DFT results

Calculations on Sb2Te3 in R-3c with r2SCAN yield a calculated density of 5.734 g/cm³, an average nearest-neighbor distance ⟨d_NN⟩ of 3.021 Å, a unit cell dimension a of 7.671 Å, a unit-cell parameter c of 21.36 Å and a ⟨d⟩ from the Te site to its 4 NNs of 3.082 Å. When Sb2Te3 (tetradymite, R-3m) is measured, the density is 6.44 g/cm³. Calculations on ordered Ti3Sc0.5In0.5N in P4/mmm with r2SCAN yield a calculated density of 5.248 g/cm³, an average nearest-neighbor distance ⟨d_NN⟩ of 2.278 Å, a unit cell dimension a of 4.223 Å, a unit-cell parameter c of 8.428 Å and a ⟨d⟩ from the Sc site to its 12 NNs of 2.988 Å.